Compound; Symmetry; System; Theory; Remark; Result
hexagonal ZrRhGa; P-62m, #189; -; DFT (PBEsol); doubtful: the cell's symmetry or starting geometry may have kept it from a lower structure; DOS within ~0.4 eV of E_F 0.577 states/eV per atom
tetragonal Ba2Bi (100) surface; I4/mmm, #139; t_film = 5.2 Å; WC; doubtful: the gap is so narrow that the bands may be crossed or inverted; computed band-gap energy 0.11 eV
RbCdZrF7; Cmcm; Bi substituting for Cd, 1 in 4; hybrid DFT (HSE06); -; "computed width of the largest electronic gap close to E_F 4.351 eV; computed HOMO-LUMO energy gap ΔE_HL 2.127 eV; total magnetization of the cell 1 Bohr magnetons; largest single-site spin moment (m_max) 0.246 Bohr magnetons"
rhombohedral PtCu6; R-3, #148; -; DFT (r2SCAN); -; DOS within ~0.2 eV of E_F 0.295 states/eV per atom
monoclinic Mg4In4Ga; Cm, #8; -; DFT (r2SCAN); -; "mass density 5.122 g/cm^3; average nearest-neighbor distance 3.033 Å; lattice parameter along the a axis 13.69 Å; cell length b 4.322 Å; c 9.309 Å; β angle of the conventional unit cell 132.5 deg"
chalcopyrite copper aluminum disulfide; I-42d, #122; Mo_Al, substituted fraction x = 1/8; r2SCAN+rVV10; -; "total magnetization of the cell 1 Bohr magnetons; largest single-site spin moment (m_max) 0.664 Bohr magnetons"
tetragonal Pt2Ge; I4/mmm, #139; -; DFT (r2SCAN); -; "lattice parameter along the a axis 3.970 Å; c 6.323 Å"
monoclinic Ti6N5 (110) surface; C2/m, #12; t_film = 12.8 Å; DFT (r2SCAN); -; surface energy per unit area 2.65 J/m²